Computed values

r²SCAN ΔSCF run on indium gallium zinc oxide [#10], Ga and Zn ordered in rows, atom: In with 6 O at 2.17 to 2.23 Å (remark: such values missed their lab check) finished: In 3d BE shift referenced to the mean over In sites in the pristine host = -0.03 eV
HSE06 ΔSCF on r²SCAN geometries run on a-In–Ga–Zn–O with cation ratio In:Ga:Zn = 1:3:2, In atom (with a share of the trapped electrons; neighbours O at 2.07, 2.17 and 2.24 Å; nearest metal In at 2.91 Å; 1.82 Å from the defect) at an O vacancy (charge 0; the missing O was bonded to 2 In, 1 Ga and 1 Zn; nearest metals In at 1.8 Å, In at 1.9 Å, Ga at 2.2 Å, Zn at 2.5 Å and Ga at 3.6 Å) (remark: not checked against measurements; a learned potential made the glass) finished: XPS chemical shift ΔEb of the In 3d level relative to its mean in the defect-free film = -0.47 eV
HSE06 ΔSCF on r²SCAN geometries run on wurtzite zinc monoxide, indium–nitrogen defect pair (In_Zn–N_O), charge 0, atom: In with 1 N at 2.04 Å and 3 O at 2.09 Å, part of the defect (remark: such values missed their lab check, which had only other elements) finished: In 3d core-level shift with respect to In_Zn in the +1 charge state = -1.09 eV
HSE06 ΔSCF on r²SCAN geometries run on a-InZnO (In:Zn = 5:1), nearest metal to an H on metal at interstitial H (charge -1) (remark: not checked against measurements; a learned potential made the glass; without the cell's charged background, about 0.2 eV higher per unit of positive charge; some sites include a lasting rearrangement of the glass; most sites probably have a lower form) finished: mean In 3d core-level binding-energy shift over 7 In sites (relative to the In mean in the defect-free film) = -0.23 eV, lowest In 3d binding energy shift among 7 In sites with respect to the In average in the defect-free film = -0.80 eV, XPS binding-energy shift of In 3d from the indium average in the defect-free film (highest value among 7 sites where the probed atom is In) = 0.21 eV, In 3d XPS binding energy shift from the indium average of the defect-free film, mean of the 3 sites coordinated to 4 O and 1 H = -0.31 eV, In 3d XPS binding energy shift from the indium average of the defect-free film, mean of the 4 sites coordinated to 5 O and 1 H = -0.17 eV